Simulation summary

MgZn5O6 (R3, #146), ε_biax = -1% in the (0001) plane
functional: PBE
strain perpendicular to the (0001) plane: 0.927 %

LaCrTeO6 (P-31c, #163)
functional: PBEsol
total magnetic moment per atom: 0.33 μB per atom

PtPb4 (Ccce, #68)
functional: revTPSS
calculated bandgap energy: 0.00 eV
expt.: PtPb4 (tetragonal, related to C16, P4/nbm): band gap = 0 eV (a metal, no gap)

AlTi2VO8 (I-4)
functional: PBE
mass per unit volume: 4.326 g cm⁻³
⟨dNN⟩: 1.818 angstrom
unit-cell edge length a: 4.732 angstrom
lattice constant c: 10.34 angstrom
mean distance between the titanium site and the 8 closest atoms: 2.128 angstrom

Pt2GeSi (Pm, #6)
functional: PBEsol
remark: doubtful: it includes the strain energy of another functional's geometry
formation energy from the elements: -0.54 eV per atom

Pd3Cd3Sb2 (Pm, #6)
functional: AM05
electronic DOS g(EF): 0.396 states/eV per atom

AgCuSn2 (P-3m1, #164)
functional: PBE
softest optical mode frequency at q = 0 (negative if unstable): 89.46 cm-1

IrCoNi2Si4 (Pm)
functional: PBE
atomic volume: 12.7 Å3/atom

La2RuAlO6 (I4/m, #87), ε_[001] = +2.4%, uniaxial
functional: AM05
electronic density of states near the Fermi level (within about 0.2 eV): 0.466 states/eV per atom
spin polarization near EF: -86.29 %
largest atomic spin magnetic moment: 0.701 Bohr magnetons

CuPt-ordered GaAlAs2
functional: PBE+D3(BJ)
formation energy from the elements: -0.36 eV per atom

Ti2TaPd3Ge3 (Amm2), +3% biaxial strain in the (100) plane
functional: LAK
calculated bandgap energy: 0.00 eV

SnPtSe4, two-dimensional structure, uniaxially strained in-plane by -1.2%, normal to a shortest lattice vector
functional: PBE
electron affinity χ: 4.65 eV